Calculations on a (0 1 0)-oriented surface of HfTiN (space group #65) (11.3 Å slab) with PBEsol yield a work function of 3.1 eV.
Calculations on TiTaNbAl9 (space group Cm) with r2SCAN yield a DOS near EF (about ±0.4 eV) of 0.255 states/eV per atom and a mixing energy relative to TiNb2Al9 and TiTa2Al9 in the C2/m structure of -0.392 meV per atom.
Calculations on HfSnGe2O8 (space group #2) with SCAN (remark: doubtful: it includes the strain energy of another functional's geometry) yield an E_f of -2.3 eV/atom.
With r2SCAN+D3(BJ), we obtain for the Zn(Al) defect (site 2 of 2) in Cu15Al4 (space group #123) (25% Zn-doped) a DOS near EF (about ±0.4 eV) of 0.283 states/eV per atom.
With PBE, we obtain for a (1 1 0)-oriented surface of NbRu2Al (space group #123) (11.0 Å slab) a mean nearest-neighbour distance of 2.611 Å, a separation of the film's two opposite outermost atomic planes of 8.965 Å and a smallest interatomic separation of 2.522 Å.
With PBE, we obtain for a neutral Te-on-Cd antisite in CdZnTe2 (space group P-4m2) (32-atom cell, from the pure elements) a defect formation energy of 2.2 eV.
With PET-OMat-S (machine-learned potential), we obtain for a (0 0 1)-oriented surface of FeSi-type ruthenium monosilicide (space group #198) (9.3 Å slab) a γ_surf of 2.1 J/m^2.
With LDA, we obtain for the Va(As)× defect (site 1 of 4) in ordered GaP0.2As0.8 (space group #8) (30-atom host supercell) (remark: doubtful) a total spin moment ms of the cell of 0.001 μ_B and a largest atomic spin magnetic moment of 0.000 μ_B.
With PBE, we obtain for ordered GaSb0.75As0.25 (space group #215) an E_f of -0.2 eV/atom.
Calculations on the (100) surface of Ni3Fe (space group Pmmn) (4.0 Å film) with PBE (remark: doubtful: it includes the strain energy of another functional's geometry) yield a γ_surf of 2.4 J/m^2.
With HSE06@PBE, we obtain for a (1 0 0)-oriented surface of monoclinic gallium sesquioxide (6.0 Å slab) a VBM depth below vacuum of 8.4 eV.
Calculations on a (0 0 1)-oriented surface of rutile hafnium(IV) oxide (6.4 Å slab) with MACE-MPA-0 (machine-learned potential) yield a γ_surf of 1.5 J/m^2.
With LDA+U, we obtain for the Va(Li)× defect (10-fold site) in ordered LiZnP0.5As0.5 (space group #160) (biaxially strained by +1.2% in the (0001) plane ({111} in cubic notation), cell of 24 atoms) (remark: doubtful) a total spin moment ms of the cell of 0.002 μ_B and a largest atomic spin magnetic moment of 0.000 μ_B.
With PBE, we obtain for WReO6 (space group #123) (remark: doubtful) a DOS near EF (about ±0.4 eV) of 0.174 states/eV per atom.
Calculations on a (1 1 0)-oriented surface of ordered Zn0.5Cd0.5O (space group #123) (11.5 Å slab) with r2SCAN yield a γ_surf of 0.6 J/m^2.
With PBE, we obtain for the (110) surface of zinc-blende InP (space group F-43m) (12.6 Å film) a VBM depth below vacuum of 5.2 eV. Experiment gives it an ionisation energy of 5.69 eV (zincblende, (110) face, 300 K, photoemission).